{"compound": "the Σ33 (441)[1-10] symmetric tilt grain boundary in bcc Ta", "method": "DFT (r2SCAN)", "remark": "not checked against measurements", "single-crystal cleavage work parallel to the boundary planes [J m-2]": 5.55}
{"compound": "the (10-15)[1-210] symmetric tilt grain boundary in hcp Zr", "method": "DFT (r2SCAN)", "remark": "not checked against measurements", "single-crystal cleavage work parallel to the boundary planes [J m-2]": 3.70}
{"compound": "(312) twin boundary in β-tin", "method": "DFT (r2SCAN)", "remark": "not checked against measurements", "single-crystal cleavage work parallel to the boundary planes [J m-2]": 1.02}
{"compound": "(40-45) twin boundary of TaN in its WC-type structure", "method": "DFT (r2SCAN)", "remark": "not checked against measurements", "single-crystal cleavage work parallel to the boundary planes [J m-2]": 6.78}
{"compound": "Σ11 (77-1)/(-5-57)[1-10] asymmetric tilt grain boundary in diamond-cubic Si", "method": "DFT (r2SCAN)", "remark": "not checked against measurements", "single-crystal cleavage work parallel to the boundary planes [J m-2]": 3.26}
{"compound": "the Σ9 (5 5 11)/(1 1 13)[1-10] asymmetric tilt grain boundary in fcc Al", "method": "DFT (r2SCAN)", "remark": "not checked against measurements", "single-crystal cleavage work parallel to the boundary planes [J m-2]": 2.18}
{"compound": "Σ9 [1-10] (111)/(-1-15) ATGB in fcc Au", "method": "DFT (r2SCAN)", "remark": "not checked against measurements", "single-crystal cleavage work parallel to the boundary planes [J m-2]": 1.98}
{"compound": "the (50-52) twin boundary in WC-type MoP", "method": "DFT (r2SCAN)", "remark": "not checked against measurements", "single-crystal cleavage work parallel to the boundary planes [J m-2]": 4.53}